Simulation summary

Task: estimate the GGA-PBEsol result for BiTl2Ca [Fm-3m, #225] (wavelength: 300, thickness: 10).
Answer: b* (yellowness/blueness) 0.00, C*_ab 2, solar absorptance α_s (flat surface) 33 %, T_vis (daylight, 10 nm thick film) 15 %, width of the hyperbolic energy window 0.00 eV and reflectivity difference ΔR between polarisations at λ = 300 nm 0 points

Task: estimate the GGA-PBEsol result for BaSrNb2O6 [Fm-3m] (wavelength: 633, thickness: 10).
Answer: b* (yellowness/blueness) 23, C*_ab 70, solar absorptance α_s (flat surface) 39 %, T_vis (daylight, 10 nm thick film) 95 %, width of the hyperbolic energy window 0.00 eV and reflectivity difference ΔR between polarisations at λ = 633 nm 0 points